## orthorhombic TaNb2Cr2N5 (tantalum niobium chromium nitride) (Imm2), at 15 GPa
HSE06 hybrid DFT results
calculated bandgap: 0.0 eV

## monoclinic Cd2Zr3O8 (cadmium zirconium oxide) (C2/m)
HSE06 hybrid DFT results
calculated smallest direct gap: 4.960 eV

## cubic intermetallic NbNi7 (Fm-3m)
MACE-MPA-0 (machine-learned potential) results
bulk modulus B: 216 GPa

## C40 VSi2 (P6222)
WC results
electronic density of states near the Fermi level (within about 0.2 eV): 0.581 states/eV per atom

## cubic SiSn (Pm-3m)
GGA-PBEsol results
ΔEf: 0.4 eV per atom

## tetragonal intermetallic Ir3Pd5 (P4/mmm)
r2SCAN-L results
volume: 15 Å3/atom

## monoclinic CaMg5Se6 (calcium magnesium selenide) (C2/m)
PET-OMat-S (machine-learned potential) results
ΔEf: -1.4 eV per atom

## tetragonal CeCoNiAs2 (cerium cobalt nickel arsenide) (P4/nmm)
SOGGA results
remark: doubtful: it includes the strain energy of another functional's geometry
ΔEf: -0.9 eV per atom

## orthorhombic SrPbHf2O6 (strontium lead hafnium oxide) (Imm2)
r2SCAN meta-GGA results
absorption edge at α = 10 μm⁻¹: 4.420 eV
reflectance at 589 nm: 15.20 %
589 nm refractive index: 2.278
optical constant k at λ = 589 nm: 0.000
193 nm refractive index: 2.589
optical constant k at λ = 193 nm: 1.357

## Ba6ZrO8 (Fm-3m)
HSE06 hybrid DFT results
ΔEf: -2.9 eV per atom

## monoclinic Hg3AsCl3 (Pm)
revTPSS results
remark: doubtful: it includes the strain energy of another functional's geometry
ΔEf: -0.4 eV per atom

## monoclinic In4TeS3 (C2/m), Cm order with 50% unlike pairs
r2SCAN meta-GGA results
mass density: 5.153 g/cm3
nearest-neighbor distance averaged over all atoms: 2.578 Å
lattice parameter along the a axis: 9.906 Å
b-axis length: 8.171 Å
c-axis lattice parameter: 10.88 Å
angle between the a and c axes of the conventional cell: 91.27 deg

## ZrCr3Al2C2 (P3m1)
r2SCAN meta-GGA results
second-order elastic constant C33: 313.2 GPa
second-order elastic constant C44: 137.9 GPa
νH: 0.212
polycrystalline longitudinal sound velocity: 7.876 km s⁻¹
polycrystalline transverse sound velocity: 4.761 km s⁻¹
Debye temperature from elastic constants: 677.9 K

## TiNi2Al5 (Cm)
SevenNet-l3i5 (machine-learned potential) results
volume: 14 Å3/atom

## hexagonal intermetallic Ni7Sn (P-6m2)
SevenNet-0 (machine-learned potential) results
volume: 12 Å3/atom

## tetragonal Ge2Pb3ZnO6 (P4mm)
rVV10 results
remark: doubtful
mh* (harmonic average over directions): 2.534 mₑ

## CaPdGa2Ge (I4mm)
HSE06 hybrid DFT results
volume: 19 Å3/atom

## triclinic InSO3H (P-1), on the lattice of InSeO3H
DD-r2SCANH results
calculated bandgap: 3.5 eV

## orthorhombic In4AlAs4Sb (Imm2)
r2SCAN meta-GGA results
volume: 28 Å3/atom

## AuCl3 (P21/c)
GLLB-SC results
calculated smallest direct gap: 2.640 eV

## monoclinic Sc4Ni6SnGe3 (scandium nickel tin germanide) (Pm)
mBEEF results
electronic density of states near the Fermi level (within about 0.4 eV): 0.619 states/eV per atom

## tetragonal Sr7Bi3O2 (strontium bismuth oxide) (I4/mmm)
GGA-PBEsol results
softest optical mode frequency at q = 0 (negative if unstable): 36.25 cm⁻¹

## AlSeF (P-1)
optPBE-vdW results
calculated smallest direct gap: 2.952 eV

## tetragonal LuTi2FeN (lutetium titanium iron nitride) (P4/mmm), at 3 GPa
GGA-PBEsol results
lattice parameter along the a axis: 4.016 Å
c-axis lattice parameter: 4.499 Å
mass density: 7.795 g/cm3
nearest-neighbor distance averaged over all atoms: 2.222 Å
average distance from the Lu site to its 2 nearest neighbors: 2.249 Å

## monoclinic LaAu2ScO4 (lanthanum gold scandium oxide) (C2/m)
HSE06 hybrid DFT results
mass density: 8.054 g/cm3
nearest-neighbor distance averaged over all atoms: 2.070 Å
lattice parameter along the a axis: 12.15 Å
b-axis length: 3.552 Å
c-axis lattice parameter: 6.211 Å
angle between the a and c axes of the conventional cell: 99.21 deg

## tetragonal intermetallic TaPd7 (I4/mmm), -1.5% biaxial strain in the (110) plane
GFN1-xTB (tight binding) results
volume: 15 Å3/atom

## CaYFe2O5 (P4/mmm)
r2SCAN meta-GGA results
volume: 12 Å3/atom

## orthorhombic intermetallic CuCo2Sn2 (Pmma)
DFT-LDA results
remark: doubtful: it includes the strain energy of another functional's geometry
ΔEf: -0.2 eV per atom

## monoclinic Cu4ScInAl2S4Se4 (C2)
GGA-PBEsol results
effective mass of electrons: 0.16 mₑ

## orthorhombic intermetallic Cr4FeIr4 (Imm2)
HSE06 hybrid DFT results
ΔEf: 0.7 eV per atom

## tetragonal Sr2FeAsO6 (I4/m), spins ferromagnetic
DFT-LDA results
volume: 11 Å3/atom

## rhombohedral V3Cr3Ge2 (vanadium chromium germanide) (R32)
MACE-MPA-0 (machine-learned potential) results
volume: 13 Å3/atom